{"formula": "amorphous HfO2 with 6.7 F per nm²", "case": "surface Hf atom (bonded to 7 O, and to F of the adsorbate; 4.5 Å below the adsorbate-free surface's top heavy atom) beside reacted ClF3 (split into ClF2 (on Hf) and F (on Hf)), coverage 0.84 per nm²", "xc": "r²SCAN ΔSCF on r²SCAN+rVV10 geometries", "remark": "its lab check passed, but had no case like this; one small patch, and a learned potential made the glass; the surface is metastable, as it has a lower form; its calibration, in a metal, may not carry over; other products may be lower; less sure for a transition metal in a compound", "Hf 4f7/2 binding energy (referenced to the vacuum level of the adsorbate-free surface, calibrated to one measured line) [eV]": 22.03}